Crystal; Symmetry; Method; Remark; ΔH_mix relative to Sc2ZnIn (P4/mmm) and Lu2ZnIn (P4/mmm) [meV/atom]
LuSc3Zn2In2; I4mm, no. 107; rev-vdW-DF2; doubtful: it includes the strain energy of another functional's geometry; 3.695